Calculated properties

## gaseous Ta(NMe2)2, name: bis(dimethylamido)tantalum
G0W0@ωB97X-D3(BJ)//ωB97X-D3(BJ) results
remark: not checked against measurements
EB of occupied level 7 (numbered from the HOMO, degenerate levels grouped): 11.7 eV
EB of occupied level 8 (numbered from the HOMO, degenerate levels grouped): 13.3 eV
EB of occupied level 9 (numbered from the HOMO, degenerate levels grouped): 14.0 eV
EB of occupied level 10 (numbered from the HOMO, degenerate levels grouped): 15.3 eV
EB of occupied level 11 (numbered from the HOMO, degenerate levels grouped): 15.6 eV
EB of occupied level 12 (numbered from the HOMO, degenerate levels grouped): 15.6 eV